Computed values

Formula, Space group, Case, Theory, Remark, min. optical phonon freq. at Γ (imag. as negative) [cm⁻¹]
Ti5CoSi2, P-4m2, -, PBEsol, -, 111.0
ordered MgTe0.5Se2.5, C2/c, -, MACE-MPA-0 (machine-learned potential), -, -62.85
Al4B2As5Sb, P3m1, -, PBEsol, -, 34.23
CsAuBr2I, I4/mmm, -, PET-OMAD-S (machine-learned potential), -, 16.25
C8H12N4, P-1, at p = 2 GPa, HSE06+D3(BJ), -, 93.68
half-Heusler ZrPtPb, -, -, PET-OMAD-S (machine-learned potential), -, 142.8
1T-PtSe2, P-3m1, "(0001) in-plane biaxial strain of +2.25%, no out-of-plane cell relaxation", rev-vdW-DF2, -, 152.1
AgCu3Bi3, I4mm, -, MACE-MPA-0 (machine-learned potential), -, 14.68
LaRuGeSi, P2_1/m, -, MACE-MPA-0 (machine-learned potential), -, 63.89
Ba2Mg4GaSn3, P-4m2, -, PET-OMat-S (machine-learned potential), -, -32.15
PdAu3Ga6, P3m1, -, MACE-MPA-0 (machine-learned potential), -, 28.07
PdCo2Pt5Ni2, P2/m, -, SevenNet-0 (machine-learned potential), -, 42.24
Pt2ZnGa2, P-3m1, -, HSE06, -, 89.00
Pd8Cu, I4/mmm, -, GFN1-xTB (tight binding), -, 96.31
RbLiCoSe2, I-4m2, -, SevenNet-0 (machine-learned potential), not the ground state, 51.27
HfTi2Si3, P-1, -, PET-OMat-S (machine-learned potential), -, 114.0